First-principles data

[r2SCAN ΔSCF on r2SCAN+rVV10 geometries] clean TiN(100), Mo atom (in MoO2; bonded to 2 O, and to N of the surface) of the adsorbed product of the step MoO2Cl* → MoO2* + Cl* (earlier: MoO2Cl2 dissociates at its bond to Cl), adsorbate coverage of 0.86 per nm² (remark: its lab check passed, but had no case like this; its calibration, in a metal, may not carry over; the product may have lower forms; less sure for a transition metal in a compound): Mo 3d5/2 binding energy (referenced to the Fermi level, calibrated to one measured line) = 228.66 eV
[r2SCAN-D4//ωB97X-D3(BJ)] gas-phase reaction MoOF4 + Si(NH2)3 → MoOF3 + SiF(NH2)3, second reactant: a molecular model of a K centre, which is a threefold Si with an unpaired electron; surface modeled: silicon nitride (remark: not checked against measurements; the pair has a much lower bound form, so the molecule may stay on the site instead): enthalpy of reaction at 298 K = -199.3 kJ/mol
[r²SCAN] amorphous InGaZnO4 of low density (4.75 g/cm³), O atom (bonded to 2 Ga and 1 Zn; 2.74 Å from the defect) at an O vacancy (charge 0; the missing O was bonded to 1 In, 1 Ga and 1 Zn; nearest metals In at 1.5 Å, Zn at 1.7 Å, Ga at 2.7 Å, Zn at 2.9 Å and Zn at 3.5 Å) (remark: such values missed their lab check; a learned potential made the glass; includes a lasting rearrangement of the glass): ¹⁷O quadrupolar coupling constant C_Q = 5.66 MHz, quadrupolar asymmetry parameter ηQ = 0.48
[ωB97M-V//ωB97X-D3(BJ)] gaseous PO(OMe)2, name: dimethoxooxophosphorus: O-centred 2p character of the orbital holding the additional electron in the structurally relaxed anion = 46 %, P-centred 3p character of the orbital holding the additional electron in the structurally relaxed anion = 25 %, P-centred 3s character of the orbital holding the additional electron in the structurally relaxed anion = 18 %, C-centred 2p character of the orbital holding the additional electron in the structurally relaxed anion = 5 %, √⟨r²⟩ of the excess-electron orbital at the anion's equilibrium structure = 1.7 Å
[rev-vdW-DF2] CH3CH(CH3)O(ads) on Ir(111): shortest O-Ir distance (adsorbate O, surface Ir) = 2.17 Å, d(C–C) in the adsorbate = 1.51 Å, C-O bond length of the adsorbed species = 1.47 Å
[LAK on r2SCAN geometries] amorphous ternary oxide containing gallium and zinc in a mole ratio of 5 to 1, O atom (bonded to 3 Ga at 1.85 to 1.96 Å), no defects, quench #2 (remark: such values missed their lab check; a learned potential made the glass): ¹⁷O quadrupolar coupling constant C_Q = 5.33 MHz
[r2SCAN+rVV10] bare W(110), MoCl5 adsorbed on a full inhibitor layer of pyrrole (bound by pyrrole → C4H4N* + ½ H2; 4.7 per nm²), 1.48 nm² cell (remark: not checked against measurements; the adsorbed precursor is ionized, so this holds only at about one per cell): molecular adsorption energy (negative if bound) = -2.49 eV
[ωB97M-V/SMD//B3LYP-D4 with 12 explicit outer waters] formation of [ZrF3(H2O)5]⁺ from [ZrF2(H2O)6]²⁺ and F⁻ in water with loss of H2O (remark: this method missed its lab check; the method's mean absolute error on like measurements is 1.8 log units): log K for binding at 25 °C = 3.0, standard-state reaction Gibbs free energy (25 °C) = -17.2 kJ/mol